1. Al1 Mo3 in Pm-3n, He bound to the Al vacancy: DFT (r2SCAN) (remark: not checked against measurements) log₁₀ c_v for 50% He trapping at 100 °C (c_v in vacancies per host atom) -37.0, log₁₀ c_v for 50% He trapping at 400 °C (c_v in vacancies per host atom) -20.6, log₁₀ c_v for 50% He trapping at 800 °C (c_v in vacancies per host atom) -13.0